Computed values

DFT-PBEsol run on TiTaRuCo (Pmmm), on the lattice of TiTaRuAl finished: average nearest-neighbor distance ⟨dNN⟩ = 2.680 Å, average nearest-neighbor distance at the 14-coordinate Co site = 2.880 Å
DFT (LDA) run on Li2TaNbO6 (R3), R3 order with 50% unlike pairs finished: energy relative to the R3 ordering with 70% unlike pairs = 133.0 meV per atom
DFT-r2SCAN run on LaPrZn₆Si₄ (P6/mmm, #191), ε_biax = -1.2% in the (0001) plane finished: theoretical band gap Eg = 0.0 eV
DFT-PBEsol run on ordered Ga₀.₅Al₀.₅N (P3m1, #156), ε_biax = -1% in the (0001) plane finished: lattice constant a = 3.115 Å, cell parameter along the c axis = 15.36 Å, density ρ = 4.814 g/cm³, average nearest-neighbor distance ⟨dNN⟩ = 1.903 Å, minimum first-shell coordination distance d_min of N = 1.893 Å, d_max from N to its first coordination shell = 1.958 Å